First-principles data

Within HSE06, a N_{O}-Y_{Hf} pair in ferroelectric orthorhombic HfO2 (lowest-energy structure taken separately for each charge) (remark: the supercell may bias an open shell's anisotropy; not checked against measurements) is found to have a lowest principal value of the elastic dipole tensor for q = +1, EF = E_VBM (positive = expansive) of 8.5 eV, an intermediate principal value of the elastic dipole tensor (positive = expansive) for charge state +1, Fermi level at the VBM of 16.4 eV and a highest elastic dipole principal value for the defect with charge +1, Fermi level at the top of the valence band (expansion positive) of 24.6 eV.
A N_{O}-Sc_{Zr} pair in baddeleyite (ZrO2) (lowest-energy structure taken separately for each charge) was studied in HSE06 (remark: the pair may not be bound; not checked against measurements), where its lowest principal value of the elastic dipole tensor for q = -2, EF = E_VBM (positive = expansive) equals -1.4 eV, its intermediate principal value of the elastic dipole tensor (positive = expansive) for charge state -2, Fermi level at the VBM equals 1.3 eV and its highest elastic dipole principal value for the defect with charge -2, Fermi level at the top of the valence band (expansion positive) equals 9.1 eV.